Computed values

r2SCAN+SOC gives the (110) tetragonal LaYAgAl surface (space group P4mm) (5.0-Å-thick slab) a work function of 2.97 eV. BLYP predicts that the (101) tetragonal IrPtSn4 surface (space group P4/mmm) (14.8-Å-thick slab) has a work function of 3.78 eV. N12 predicts that the (10-10) surface of Ti2TaC2N (space group P-3m1) (8.0 Å film) has a work function of 3.77 eV. GGA-PBEsol gives a (110) thin film of YPtPdIn (roughly 12 Å in thickness, outermost In sites occupied by Cd) a work function of 3.72 eV. GGA-PBEsol predicts that a (100) thin film of Mg4Pt2Ga3 (≈14-Å-thick layer with the outermost Mg substituted by Li, indices in the ordered crystal's lattice basis) has a work function of 3.08 eV. r²SCAN predicts that the (010) monoclinic FePt3Ga surface (space group C2/c) (14.5-Å-thick slab) has a work function of 5.29 eV. AM05 predicts that the (10-10) trigonal Y2ZrZn3 surface (space group P-3m1) (4.2-Å-thick slab) has a work function of 2.20 eV. N12 gives the (10-10) hexagonal Y6AlTe2 surface (space group P-62m) (21.3-Å-thick slab) a work function of 2.87 eV.